Compound, Symmetry, System, Functional, Remark, Result
Ca4Ag4BAs3S12, R3, -, r2SCAN meta-GGA, -, compression modulus 32 GPa
tetragonal Cu6NbO8, I422, -, r2SCAN meta-GGA, -, average volume per atom 12.7 Å3/atom
cubic bismuth trisulfide (Bi2S3), Ia-3, (110) surface plane, r2SCAN+rVV10, -, surface energy per unit area 0.42 J/m2
cubic yttrium hexaboride (YB6), Pm-3m, (111) surface plane, the study of adsorption in BEEF-vdW (on RPBE's structures), -, σ_BEEF-vdW(ΔE_ads(O)) 0.22 eV
tetragonal IrTaW6, P4/nmm, -, r2SCAN meta-GGA, -, compression modulus 296 GPa
orthorhombic Dy4LiNa3O32Pd24, Imm2, -, HSE06 hybrid DFT, 4f levels left out, calculated bandgap energy 0.46 eV
triclinic Ni6Pt5, P1, -, r2SCAN meta-GGA, -, formation enthalpy -0.09 eV/atom
monoclinic CuP15, P2_1/c, spin-paired calculation, r2SCAN meta-GGA, -, formation enthalpy -0.05 eV/atom